Simulation summary

crystal; space group; theory; result; observed
Nb2PTe2; R-3m; r²SCAN+rVV10, from the Fermi surface; mean intraband plasma frequency 3.48 eV; -
BaPdSi; P2_13; isotropic Eliashberg theory in PBEsol; isotropic Eliashberg Tc 0.0 K; -
Ho2O3; P-3m1; DFT (r2SCAN); "ρ 9.52 g cm⁻³; energy relative to competing phases 51 meV atom⁻¹"; Ho2O3 (cubic, Ia-3): density 8.36 g/cm³
PdPtSi; I-4m2; anisotropic Eliashberg theory in PBEsol; anisotropic Eliashberg Tc 0.0 K; -